{"compound": "MoSbBi", "space_group": "I4/mmm", "system": "+1.5% biaxial strain in the (001) plane", "method": "HSE06+D3(BJ)", "calculated E_gap [eV]": 0.0}
{"compound": "Si3As4", "space_group": "P63/m", "method": "BEEF-vdW", "ΔE_f [eV per atom]": 0.2}